Calculated properties

rhombohedral Mg₂Ni₃P (R3̄m, rhombohedral) | DFT (r2SCAN) | Ni 3d partial density of states at the Fermi level per eV per Ni atom: 0.54 | P 3p partial density of states at the Fermi level per eV per P atom: 0.34
trigonal Tl₂TcCl₆ (P3̄m1, trigonal) | r2SCAN+rVV10 shifted to the HSE06 gap | direct absorption edge (α = 1 μm⁻¹): 3.05 eV | computed absorption threshold measured from the band-gap energy: 0.23 eV | direct absorption edge (α = 10 μm⁻¹): 3.15 eV | direct absorption coefficient at 589 nm: 0.00 per μm | photovoltaic efficiency limit of a 0.5 μm film from direct optical transitions: 3.1 %